Calculated properties

## tetragonal lanthanum orthoniobate (LaNbO$_{4}$) (space group No. 141)
DFT-PBEsol results
enthalpy of formation: -3.13 eV/atom

## InGa6P4Sb3 (space group Cm)
DFT-HSE06 results
a-axis length: 13.68 Å
cell parameter along the b axis: 4.095 Å
cell length c: 12.27 Å
volumetric mass density: 4.963 g/cm3
average nearest-neighbor distance ⟨d$_{NN}$⟩: 2.442 Å
conventional unit-cell parameter β: 95.54 °

## LaIr3Pt2 (space group P6/mmm)
PET-OMat-S (machine-learned potential) results
lowest zone-center optical phonon frequency (negative if imaginary): 42.16 cm^-1

## monoclinic Pb$_{3}$SnS$_{4}$ (space group No. 12), +0.75% (001) biaxial strain
HSE03 results
calculated E$_{g}$^dir: 0.436 eV

## Sn4SiGe5 (space group Imm2)
optB88-vdW results
density of states N(E) averaged over approximately E$_{F}$ ± 0.4 eV: 0.120 states/eV per atom
enthalpy of mixing ΔH$_{mix}$ from the Imm2 end members Sn$_{2}$Si$_{3}$ and Sn$_{2}$Ge$_{3}$: 7.165 meV/atom

## Pd2RhIn3 (space group P-3m1)
r²SCAN+rVV10 results
cell volume per atom: 16.9 Å³/atom

## orthorhombic Na$_{3}$Sr$_{2}$CaAsSb$_{2}$ (space group No. 38)
DFT-PBEsol results
hole eff. mass (directional harmonic avg.): 0.233 mₑ
polycrystalline shear modulus in the Voigt-Reuss-Hill approximation: 24.70 GPa
Young's modulus (Voigt–Reuss–Hill average): 59.64 GPa
highest Γ-point phonon frequency of the simulation cell: 213.0 cm^-1
enthalpy of mixing ΔH$_{mix}$ from the P$\bar{6}$2m end members Na$_{3}$Sr$_{3}$AsSb$_{2}$ and Na$_{3}$Ca$_{3}$AsSb$_{2}$: 1.278 meV/atom
ν$_{H}$: 0.207

## vacancy-ordered double perovskite cesium hexabromostannate(IV)
PBEsol+D3(BJ)-ATM results
remark: doubtful
static relative permittivity: 6.6

## PtS (space group P42/m), -0.75% biaxial strain in the (001) plane
GFN1-xTB (tight binding) results
calculated energy band gap: 0.18 eV
observed: PtS (tetragonal, B17, P42/mmc): band gap = 0.64 eV (polycrystal, thermal gap, p-type)

## rhombohedral VPbO$_{2}$ (space group No. 166), uniaxial [11$\bar{2}$0] strain of -2%
DFT-PBEsol results
cell length c: 20.72 Å
volumetric mass density: 8.502 g/cm3
average nearest-neighbor distance ⟨d$_{NN}$⟩: 2.133 Å
distance from lead to the closest atom in its first coordination shell: 2.492 Å
distance from Pb to its farthest first-shell neighbor: 2.492 Å
average transverse strain: 0.768 %

## orthorhombic Ca$_{7}$LaZn$_{2}$ (space group No. 38)
SevenNet-0 (machine-learned potential) results
cell volume per atom: 34.9 Å³/atom

## orthorhombic Ca$_{2}$ThTeS$_{3}$ (space group No. 38)
DFT-r2SCAN results
volumetric mass density: 4.377 g/cm3
average nearest-neighbor distance ⟨d$_{NN}$⟩: 2.856 Å
a-axis length: 4.203 Å
cell parameter along the b axis: 12.13 Å
cell length c: 7.978 Å
mean separation ⟨d⟩ between tellurium and its 4 closest neighbors: 3.184 Å

## trigonal Sn$_{3}$GeS$_{2}$Se$_{6}$ (space group No. 156)
MACE-MPA-0+D3(BJ) (machine-learned potential) results
elastic modulus C$_{44}$: 8.08 GPa
ν$_{H}$: 0.266

## tetragonal AuPd$_{2}$In (space group No. 123)
DFT-HSE06 results
remark: doubtful: it includes the strain energy of another functional's geometry
enthalpy of formation: -0.59 eV/atom

## monoclinic Sr$_{6}$S$_{5}$Se (space group No. 12), +0.75% (001) biaxial strain
MACE-MPA-0 (machine-learned potential) results
E$_{strained}$ − E$_{unstrained}$: 0.875 meV/atom
mean in-plane stress (negative in compression): 0.652 GPa

## hexagonal Ti$_{6}$AgSn (space group No. 187)
DFT-r2SCAN results
cell volume per atom: 17.4 Å³/atom